formula & system & functional & remark & result \\
\hline
Ir growth on Ir(111) by thermal ALD with alternating pulses of Ir(acac)3 and O$_{2}$ & doses: 10 Pa for 2 s then 100 Pa for 10 s, with 5 s purges, acac: acetylacetonate & a mean-field microkinetic model on rev-vdW-DF2 (worse than guessing on published processes) & this model missed its lab check; the model has no sink for the precursor's carbon, so any that stays limits growth; etching; that may be false, as this functional puts deposition too far uphill; the outcome rests on a by-product's vapour pressure, which is very unsure; etching may be this functional's error & net number of Ir atoms deposited per unit area per cycle at 400 °C -6.3 atoms/nm² \\
thermal IrSi ALD on Si-terminated IrSi(011) (cell with b < a < c) with Ir(Me-AMD)(CO)$_{2}$ as precursor and SiH$_{3}$Cl as the subsequent co-reactant & doses: 10 Pa for 2 s then 100 Pa for 10 s, with 5 s purges, Me-amd: N,N'-dimethylacetamidinate & a mean-field microkinetic model on optB88-vdW//rev-vdW-DF2 (worse than guessing on published processes) & this model missed its lab check; growth from the precursor alone may be false; the precursor already loosens a ligand as it lands; the model has no sink for the precursor's carbon, so any that stays limits growth; some by-products' volatility is assumed; unlimited, CVD-like growth from an endless supply of gas, off the film's composition, with solid Si3N4 favoured; not yet steady; may be a numerical spike & net number of Ir atoms deposited per unit area per cycle at 200 °C 0.56 atoms/nm²; net number of Si atoms deposited per unit area per cycle at 200 °C 0.93 atoms/nm² \\